DFT results

In the lab, LiSH (phase not stated) shows a formation enthalpy of -254.4 kJ/mol. LiSH (Ama2) was studied in r2SCAN+rVV10, where its formation enthalpy equals -0.87 eV/atom. Experimentally, Ag2O (Pn-3m) has an electron mass of 0.7 m_e. cubic Ag2O (Pn-3m) was studied in r2SCAN, where its conduction-band density of states effective mass equals 0.52 mₑ, its electron effective mass in the lightest direction equals 0.53 mₑ, its electron effective mass in the heaviest direction equals 0.53 mₑ, its energy separation to the next conduction band at the CBM equals 2.23 eV, its hole DOS mass equals 2.57 mₑ and its effective hole mass mh* along the direction of smallest mass equals 1.13 mₑ. Within DD-r2SCANH with spin-orbit coupling, CsNaO (No. 14) is found to have a DD-r2SCANH minimum direct gap minus fundamental gap of 0.00 eV. Within r2SCAN with independent particles and HSE06's gap, TiO(SeO4) (Pnma) is found to have an IPA optical dielectric constant of 3.59, a Vd of 19.5, a spread in the absorption edge across light polarizations of 0.53 eV and an optical absorption coefficient α at 589 nm of 0.00 per μm. ThMn₂SiAs₄ (No. 121) was studied in r2SCAN, where its maximum atomic magnetic moment μ_max equals 4.08 μB, its saturation magnetic polarisation Js equals 0.00 T and its energetic preference for ferromagnetism over the lowest-lying alternative ordering equals -93 meV per magnetic atom. In the lab, UO2Br2 (phase not stated) shows a formation enthalpy of -276.6 kcal/mol (298 K). UO₂Br₂ (No. 65) was studied in r2SCAN+D4, where its formation enthalpy equals -2.33 eV/atom. Within r2SCAN, of the electrons alone, at long wavelengths, half-Heusler HfIrSb (F-43m) is found to have a RI of 3.764 and a birefringence Δn of 0.000. Hf₂BBi (No. 166) was studied in PBEsol, where its phonon-limited resistivity along the most conductive direction at room temperature equals 24.03 μΩ-cm, its ratio of the resistivity along the least conductive direction to that along the most conductive equals 2.81, its electron-phonon resistivity at 77 K in the Ziman approximation equals 6.15 μΩ-cm, its temperature coefficient of the phonon-limited resistivity at room temperature equals 0.36 % per K, its Drude scattering time τ at room temperature equals 6.5 fs and its plasma frequency (PBEsol) equals 4.97 eV. Within r2SCAN, NaRh2P2 (I4/mmm) is found to have a width of the spectral range with hyperbolic behavior of 0.00 eV, a CIE 1976 a,b chroma of 7, a CIELAB L* of 70, a color coordinate a* of -2, a CIE 1976 colour parameter b* of -7 and a minimum plasma energy over polarizations of 2.13 eV. Si₂N₂IBr (No. 7) was studied in r2SCAN+rVV10, where its highest zone-centre vibrational wavenumber excluding the longitudinal-optical (LO) shift equals 966 1/cm, its frequency of the most intense Raman mode in the 120–400 cm⁻¹ range equals 146 1/cm, its Raman scattering efficiency of the strongest peak in the 120–400 cm⁻¹ range equals 432.2 10⁻⁹ per cm and steradian, its Raman efficiency summed over all non-longitudinal modes between 120 and 400 cm⁻¹ equals 668.5 10⁻⁹ per cm and steradian and its peak area of the strongest Raman mode in the 120–400 cm⁻¹ region normalized to the area of the entire spectrum equals 34 %. Within r2SCAN, V₂MoO₈ (No. 59) is found to have a high-frequency relative permittivity of 5.51, a lowest optic-mode frequency ω_opt,min of -104 1/cm, a frequency of the highest optical mode at the Γ point (LO–TO splitting included) of 1088 1/cm, a refractive index for light polarised along the slowest principal axis of 2.55 and a largest principal component of the Born dynamical charge on vanadium of 7.15 e. Within HSE06, Na₂CaCdAs₂ (No. 26) is found to have a calculated bandgap of 0.84 eV.